Calculated properties

DFT (r2SCAN) run on Ag2BaP4 (Fddd, no. 70) finished: states at the Fermi level = 0.080 per eV per atom
DFT (r2SCAN) run on ZnAuCa (Imm2, no. 44) finished: states at the Fermi level = 0.50 per eV per atom
DFT (r2SCAN) run on GaZn2Cu (P4/mmm, no. 123) finished: states at the Fermi level = 0.27 per eV per atom
DFT (r2SCAN) run on Al3CoNb3Si2 (P-62m, no. 189) finished: states at the Fermi level = 0.38 per eV per atom
DFT (r2SCAN) run on La2TiPt3Ge4 (P-4m2) finished: states at the Fermi level = 0.43 per eV per atom
DFT (r2SCAN) run on Ga5Rh6Zr (Cmmm, no. 65) finished: states at the Fermi level = 0.27 per eV per atom
DFT (r2SCAN) run on Y2RuPdGa4 (Amm2) finished: states at the Fermi level = 0.68 per eV per atom
r2SCAN+rVV10 run on RhNiTe4 (P2/m, no. 10) finished: states at the Fermi level = 0.32 per eV per atom
DFT (r2SCAN) run on MoNb9 (P21/m, no. 11) finished: states at the Fermi level = 1.26 per eV per atom
DFT (r2SCAN) run on IrCo2Zr6 (Immm, no. 71) finished: states at the Fermi level = 0.87 per eV per atom
DFT (r2SCAN) run on AuPd2Y3 (P21/m, no. 11) finished: states at the Fermi level = 0.64 per eV per atom
DFT (r2SCAN) run on In2Cu (Fm-3m, no. 225) finished: states at the Fermi level = 0.32 per eV per atom
DFT (r2SCAN) run on Al22Mo5 (Fdd2, no. 43) finished: states at the Fermi level = 0.14 per eV per atom
r2SCAN+rVV10 run on ordered Sn0.75Ge0.25Te (P4/mmm, no. 123) finished: states at the Fermi level = 0.008 per eV per atom
DFT (r2SCAN) run on CaGaSi (P63/mmc) finished: states at the Fermi level = 0.39 per eV per atom
DFT (r2SCAN) run on AgNi4Sc5 (P4/mmm, no. 123) finished: states at the Fermi level = 0.74 per eV per atom
DFT (r2SCAN) run on AlIr2Mg (P4/mmm, no. 123) finished: states at the Fermi level = 0.25 per eV per atom
r2SCAN+rVV10 run on Cr3Mn2KTe8 (C2/m, no. 12) finished: states at the Fermi level = 0.38 per eV per atom
DFT (r2SCAN) run on Ir4Eu3Ge4 (I-43m, no. 217) finished: states at the Fermi level = 0.76 per eV per atom
DFT (r2SCAN) run on Sr5LaIn6 (Cmmm) finished: states at the Fermi level = 0.54 per eV per atom
DFT (r2SCAN) run on Ta4C2AsP (P-6m2, no. 187) finished: states at the Fermi level = 0.30 per eV per atom
DFT (r2SCAN) run on Ag5Se2F (Cm, no. 8) finished: states at the Fermi level = 0.17 per eV per atom
DFT (r2SCAN) run on Rh3TiLa2P4 (P-4m2, no. 115) finished: states at the Fermi level = 0.20 per eV per atom
DFT (r2SCAN) run on Ti2Ni9Sb (P4/mmm) finished: states at the Fermi level = 0.38 per eV per atom
DFT (r2SCAN) run on PdNi2Y3 (P4/mmm, no. 123) finished: states at the Fermi level = 0.64 per eV per atom
DFT (r2SCAN) run on Ti8C2N3 (C2/m, no. 12) finished: states at the Fermi level = 0.51 per eV per atom
DFT (r2SCAN) run on Al8Au5La2Si2 (Cmmm, no. 65) finished: states at the Fermi level = 0.35 per eV per atom
r2SCAN+rVV10 run on CoCa2Si (Fmm2, no. 42) finished: states at the Fermi level = 0.76 per eV per atom
DFT (r2SCAN) run on YNiCu2Zn (Imm2) finished: states at the Fermi level = 0.52 per eV per atom
DFT (r2SCAN) run on PtSr2BaO6 (P21/c, no. 14) finished: states at the Fermi level = 0.46 per eV per atom
DFT (r2SCAN) run on Ga2Sm (P6/mmm, no. 191) finished: states at the Fermi level = 0.38 per eV per atom
DFT (r2SCAN) run on CuCo4 (I4/m, no. 87) finished: states at the Fermi level = 0.79 per eV per atom